Calculations on Mg on Hf's site next to Sc on Hf's site in monoclinic HfO2 (P21/c) (charge 0, spin 1/2, about C1 symmetry, nucleus: Hf with 7 O at 2.05 to 2.31 Å, 3.12 Å from the atom with the most spin) with PBEsol on HSE06 geometries (remark: the isotropic part lacks core polarization) yield an isotropic ¹⁷⁷Hf hyperfine coupling a of -7.46 MHz and an axial ¹⁷⁷Hf hyperfine coupling b (A∥ = a + 2b) of 0.28 MHz.

Calculations on the complex formed by Ga replacing Hf and La replacing Zr in ordered Hf0.5Zr0.5O2 (Pc, no. 7) (polar orthorhombic phase, Hf and Zr in alternate (001) planes, charge -1, spin 1/2, about C1 symmetry, nucleus: Hf with 7 O at 2.02 to 2.31 Å, 2.12 Å from the atom with the most spin) with DD-PBE0 on HSE06 geometries (remark: this charge is never the stable one; the isotropic part lacks core polarization) yield an isotropic ¹⁷⁷Hf hyperfine coupling a of -5.07 MHz and an axial ¹⁷⁷Hf hyperfine coupling b (A∥ = a + 2b) of 1.37 MHz.